Heusler AlRu2Nb was studied in DFT (LDA), where its electronic DOS in a window of about ±0.2 eV centered on the Fermi energy equals 0.081 states/eV per atom. A neutral Al vacancy in Rh2CoNiAl4 (P4/mmm) (32-atom cell) was studied in DFT (r2SCAN) (remark: doubtful), where its net μ_spin per cell equals 0.843 μB. The (010) facet of PtGe2 (platinum digermanide) (Pnnm, No. 58) (15.7 Å slab) was studied in DFT-PBEsol, where its electronic DOS in a window of about ±0.2 eV centered on the Fermi energy equals 0.454 states/eV per atom. Ga2InP2As (Cm, No. 8) was studied in SevenNet-l3i5 (machine-learned potential) (remark: without LO-TO splitting), where its highest phonon wavenumber at q = 0 (without LO–TO splitting) equals 330 cm^-1.